First-principles data

| crystal | space group | case | functional | result |
|---|---|---|---|---|
| Si2CN4 | No. 41 | Rh at the C position (Rh_C) | DD-RSH-CAM | zero-phonon line energy E_ZPL for capture of a hole by the defect with charge -1 4.22 eV; relaxation energy for hole capture in charge state -1 1.55 eV; mean energy of the phonons coupled to hole capture by a centre of charge -1 70 meV; lower bound on the HR factor for hole capture at charge -1 22.1; classical barrier for nonradiative hole capture in charge state -1 1.16 eV; emission maximum assuming radiative hole capture by a center of charge -1 2.68 eV |
| ordered Mg0.125Zn0.875Se | No. 216 | Rh at the Mg position (Rh_Mg), ordered alloy | HSE06 | zero-phonon line energy E_ZPL for capture of a hole by the defect with charge -1 2.11 eV; relaxation energy for hole capture in charge state -1 0.29 eV; mean energy of the phonons coupled to hole capture by a centre of charge -1 20 meV; lower bound on the HR factor for hole capture at charge -1 14.8; classical barrier for nonradiative hole capture in charge state -1 2.86 eV; emission maximum assuming radiative hole capture by a center of charge -1 1.82 eV |
| Ga3AlP4 | P-43m | Mo on Al's site, an ordered alloy | HSE06 | E_ZPL (electron capture, initial charge +1) 1.25 eV; Franck–Condon relaxation energy on electron trapping by the +1 charge state 0.09 eV; PL peak position for radiative electron capture by the +1 charge state 1.16 eV; FWHM at 300 K of the luminescence from electron capture by a centre of charge +1 0.16 eV |
| PbZrO3 | No. 55 | Re at the Pb position (Re_Pb), at the 4h position with 8 O nearest neighbours, average bond length 2.73 Å | r²SCAN with HSE06 band edges | zero-phonon line energy E_ZPL for capture of a hole by the defect with charge +2 1.96 eV; relaxation energy for hole capture in charge state +2 1.17 eV; mean energy of the phonons coupled to hole capture by a centre of charge +2 51 meV; classical barrier for nonradiative hole capture in charge state +2 0.13 eV; FWHM at 300 K of the luminescence from hole capture by a centre of charge +2 0.66 eV |